First-principles data

dimerized Si(100) (2×1) with a monolayer of F, one on each dimer atom, C atom (in C6H15O3Si; bonded to 2 H, O and C; one of 3 alike) of reacted Si(OEt)4 (split into C6H15FO3Si (with F from the slab, with no bond to the surface) and C2H5O (on Si)), surface coverage 0.85 nm⁻² by HSE06 ΔSCF on r²SCAN+rVV10 geometries (remark: its lab check passed, but had no case like this; other products may be lower) => C 1s binding energy (referenced to the vacuum level of the adsorbate-free surface, calibrated to one measured line) 292.10 eV
low-cristobalite SiO2 (101) facet terminated by single silanols at 4.9/nm², C atom (in C5HCuF6O2; bonded to O and 2 C; one of 2 alike) of the adsorbed product of the step O-H* + Cu(hfac)2 → O-Cu(hfac)* + Hhfac, surface coverage 0.61 nm⁻² by r²SCAN ΔSCF on r²SCAN+rVV10 geometries (remark: its lab check passed, but had no case like this; the product may have lower forms; less sure, as electrons probably drifted into a level that the hole pulls down) => C 1s binding energy (referenced to the vacuum level of the adsorbate-free surface, calibrated to one measured line) 293.75 eV
HfO2(-111) (monoclinic, fluorinated, F coverage 18.3 nm⁻²), C atom (bonded to 3 H and Si; one of 3 alike) of intact adsorbed SiHMe3, surface coverage 0.76 nm⁻² by r²SCAN ΔSCF on r²SCAN+rVV10 geometries (remark: its lab check passed, but had no case like this; the surface is metastable, as it has a lower form; a bond of the surface opens) => C 1s binding energy (referenced to the vacuum level of the adsorbate-free surface, calibrated to one measured line) 289.81 eV
pristine tantalum (110) substrate, C atom (in C8H13Pt; bonded to 3 H and Pt) of reacted Pt(MeCp)Me3 (split into C8H13Pt (on Ta) and CH3 (on Ta)), surface coverage 0.81 nm⁻² by r²SCAN ΔSCF on r²SCAN+rVV10 geometries (remark: its lab check passed, but had no case like this; other products may be lower) => C 1s binding energy (referenced to the Fermi level, calibrated to one measured line) 283.27 eV
GaN(10-10), with one NH2 on each top Ga and one H on each top N, C atom (in CH5GaN; bonded to 3 H and Ga) of the adsorbed product of the step N-GaMe2* + NH3 → N-GaMe(NH2)* + CH4 (earlier: GaMe3 binds at N-H and loses Me as CH4), coverage 1.01 per nm² by r²SCAN ΔSCF on r²SCAN+rVV10 geometries (remark: its lab check passed, but had no case like this; the product may have lower forms) => C 1s binding energy (referenced to the vacuum level of the adsorbate-free surface, calibrated to one measured line) 288.16 eV
OH-terminated amorphous InGaZnO4 (6.9 OH nm⁻²), C atom (in C8H18N2W; bonded to 3 H and C; one of 6 alike) of the adsorbed product of the step O-H* + O-W(NtBu)2(NMe2)* → (O)2W(NtBu)2* + HNMe2 (earlier: W(NtBu)2(NMe2)2 binds at O-H and loses NMe2 as HNMe2), surface coverage 0.86 nm⁻² by HSE06 ΔSCF on r²SCAN+rVV10 geometries (remark: its lab check passed, but had no case like this; one small patch, and a learned potential made the glass; the surface is metastable, as it has a lower form; the product may have lower forms) => C 1s binding energy (referenced to the vacuum level of the adsorbate-free surface, calibrated to one measured line) 289.75 eV
(111) surface of TiN with a full NH overlayer where the next nitrogen layer would lie, C atom (in C5H5Mg; bonded to H, 2 C and Mg; one of 5 alike) of the adsorbed product of the step N-H* + MgCp2 → N-Mg(C5H5)* + CpH, surface coverage 1.08 nm⁻² by r²SCAN ΔSCF on r²SCAN+rVV10 geometries (remark: its lab check passed, but had no case like this; an idealized termination; the product may have lower forms; the hole is probably overscreened in this small cell) => C 1s binding energy (referenced to the Fermi level, calibrated to one measured line) 285.13 eV
clean, distorted cubic TaN(100) surface, C atom (bonded to H and 2 C, and to Ta of the surface; C-C 1.38 to 1.46 Å, C-surface Ta 2.74 Å; one of 2 alike) of intact adsorbed CoCp2, surface coverage 0.65 nm⁻² by PBEsol ΔSCF on r²SCAN+rVV10 geometries (remark: its lab check passed, but had no case like this; the thin slab distorts; the surface is metastable, as it has a lower form; partly dissociated, with a bond stretched by over 18%; the slab is probably too thin, so it may be 0.4 eV off) => C 1s binding energy (referenced to the Fermi level, calibrated to one measured line) 284.53 eV
amorphous Al2O3 bearing 7.2 fluorine atoms per square nanometer, C atom (bonded to 3 H and C; one of 3 alike) of intact adsorbed GaEt3, surface coverage 0.90 nm⁻² by r²SCAN ΔSCF on r²SCAN+rVV10 geometries (remark: its lab check passed, but had no case like this; one small patch, and a learned potential made the glass; the surface is metastable, as it has a lower form; a bond of the surface opens) => C 1s binding energy (referenced to the vacuum level of the adsorbate-free surface, calibrated to one measured line) 290.78 eV
pristine platinum (111) substrate, C atom (in C2H5Ga; bonded to 2 H, C and Ga) of reacted GaEt3 (split into C2H5Ga (on Pt) and 2 × C2H5 (on Pt)), surface coverage 0.94 nm⁻² by PBEsol ΔSCF on r²SCAN+rVV10 geometries (remark: its lab check passed, but had no case like this; other products may be lower) => C 1s binding energy (referenced to the Fermi level, calibrated to one measured line) 283.80 eV
pristine copper (100) substrate, C atom (in C6H18N3Sn; bonded to 3 H and N; one of 6 alike) of reacted Sn(NMe2)4 (split into C6H18N3Sn (on Cu) and C2H6N (on Cu)), surface coverage 0.99 nm⁻² by PBEsol ΔSCF on r²SCAN+rVV10 geometries (remark: its lab check passed, but had no case like this; other products may be lower) => C 1s binding energy (referenced to the Fermi level, calibrated to one measured line) 285.31 eV
pristine ruthenium (0001) substrate, C atom (bonded to H, 2 C and Ru, and to Ru of the surface) of intact adsorbed RuCp2, surface coverage 0.99 nm⁻² by PBEsol ΔSCF on r²SCAN+rVV10 geometries (remark: its lab check passed, but had no case like this; partly dissociated, with a bond stretched by over 18%) => C 1s binding energy (referenced to the Fermi level, calibrated to one measured line) 284.44 eV